dititanium carbide (Pbcn, #60) by rMS-RPBEl (remark: doubtful: it includes the strain energy of another functional's geometry) -> relative energy E_rel (reference: Fd-3m structure) 48.13 meV/atom
MgAl2O4 (Cmcm) by GAM -> relative energy E_rel (reference: Fd-3m structure) 137.6 meV/atom
Mg2SnO4 (Pbam) by PET-OMAD-S+D3(BJ) (machine-learned potential) -> relative energy E_rel (reference: Fd-3m structure) -2.88 meV/atom